Calculated properties

With binary-encounter-Bethe (BEB) theory on G0W0 levels//ωB97X-D3(BJ), we obtain for gaseous TaMeCl2 (name: dichloro(methyl)tantalum) (remark: not checked against measurements; a ground state's spin is unsure) a total ionization cross section at an incident electron energy of 50 eV of 15.3 Å², a total ionization cross section at an incident electron energy of 70 eV of 15.7 Å², a total ionization cross section at an incident electron energy of 100 eV of 14.9 Å², a total ionization cross section at an incident electron energy of 200 eV of 11.5 Å², a total ionization cross section at an incident electron energy of 500 eV of 6.58 Å² and a total ionization cross section at an incident electron energy of 1000 eV of 3.95 Å².